Formula; Symmetry; Functional; Theoretical electronic band gap [eV]
PbMn7O12; Im-3; HSE06 hybrid DFT; 0.0
SrP₃; C2/m; GW (G0W0@r2SCAN); 1.1
Sr4Th3PuN8; R-3m; HSE06 hybrid DFT; 1.3
Pu₃CrLi₄S₈; R-3m; HSE06 hybrid DFT; 1.2